1. trirutile zinc tantalate, point defect Te_{Ta}, 1 in 8: r2SCAN lattice constant a 4.743 Å, lattice constant c 9.269 Å, mean distance from the doped site to its 6 nearest neighbours 2.034 Å, change in volume per atom 0.511 %
2. WTi2Si2C5 in R3m, N substituting for C (site 5 of 5), 5% N: r2SCAN lattice constant a 3.166 Å, lattice constant c 41.01 Å, mean distance from the doped site to its 4 nearest neighbours 2.015 Å, change in volume per atom -0.664 %
3. Ba2ZnBi2 in C2/c, monoclinic, point defect Sb_{Zn}, 1 in 6: r2SCAN lattice constant a 10.42 Å, lattice constant b 14.53 Å, lattice constant c 7.283 Å, mean distance from the doped site to its 4 nearest neighbours 3.156 Å, change in volume per atom 2.498 %
4. Sr6RhGa2 in P31m: r2SCAN lattice constant a 8.926 Å, lattice constant c 4.454 Å